DFT results

With AM05, we obtain for Cd3HgS4 in R3m (+3% biaxial strain in the (11-20) plane, other dimensions held) a ΔE vs. the undeformed cell of 19.37 meV per atom and a mean in-plane stress (negative in compression) of 3.909 GPa.
Calculations on LiBSe2 in I-42d (uniaxial strain ε = -1% along [001]) with MACE-MPA-0 (machine-learned potential) yield a ΔE vs. the undeformed cell of 0.221 meV per atom and a uniaxial normal stress (compression negative) of -0.389 GPa.
With PET-OMat-S (machine-learned potential), we obtain for Ta2Sn2O7 in C2/m (biaxially strained by +3% in the (001) plane) a ΔE vs. the undeformed cell of 9.970 meV per atom and a mean in-plane stress (negative in compression) of 3.516 GPa.
Calculations on Si-III (uniaxial strain ε = +1.2% along [001]) with HISS yield a ΔE vs. the undeformed cell of 1.486 meV per atom and a uniaxial normal stress (compression negative) of 2.271 GPa.